DFT results

ordered Zn2Ge0.5Si0.5O4 (space group P3m1, no. 156) / AM05 / mean electron mass 0.29 electron masses
strontium peroxide (space group I4/mmm, no. 139) / LDA / mean electron mass 0.59 electron masses
CdMgSSe (space group Cm) / GGA-PBE / mean electron mass 0.17 electron masses
ordered PbHf0.5Ti0.5O3 (space group P4/mmm, no. 123) / GGA-PBEsol (remark: doubtful: the differences between the cells may be largely numerical noise or rounding) / mean electron mass 0.73 electron masses